First-principles data

r²SCAN predicts that C₃N₃Ta₅ [C2/m] (rich: C) has a surface energy of the lowest termination of the easiest face at the C-rich limit of 0.87 J/m² and a work function of the lowest termination of the easiest face where C is richest of 5.60 eV. r²SCAN gives the (101) surface of SrAs2O4 [P21/c] a surface energy of 0.13 J/m². r²SCAN gives NiPt₂ [P3̄m1] a volume of 14.2 Å³ per atom. r²SCAN+rVV10 predicts that Ga₂HgSe₂ [R3̄m] has a formation energy of -0.49 eV per atom. r²SCAN gives HgTa₃ [P4/nmm] a shear modulus of 51 GPa and a Young's modulus of 137 GPa. MS2 predicts that Mg₅O₂₈Si₈Sr₇ [P1] has a formation energy of -3.00 eV per atom. r²SCAN gives HfN₃Sm₂ [P3̄m1] (remark: 4f levels left out) a calculated band gap of 0.00 eV. r²SCAN+rVV10 gives beryllium carbonate [P3₁21] a density of 2.68 g/cm³, an energy above competing phases of 19 meV/atom and a cohesive energy of 6.08 eV/atom.